* amorphous InGaZnO4, Zn atom (with a share of the trapped electrons; neighbours O at 1.97, 2.02 and 2.07 Å; nearest metal Zn at 2.38 Å; 2.65 Å from the defect) at interstitial H (charge -1; as a hydroxyl; nearest metals Zn at 2.5 Å, Ga at 2.7 Å, Zn at 2.7 Å, In at 2.8 Å and Zn at 2.8 Å): LAK ΔSCF on r2SCAN geometries (remark: not checked against measurements; a learned potential made the glass; metals trap two of the electrons, and in HSE06 such forms are almost never as stable as charge +1; includes a lasting rearrangement of the glass; without the cell's charged background, about 0.2 eV higher per unit of positive charge) ΔEB(Zn 2p) with respect to the pristine-film Zn average 0.15 eV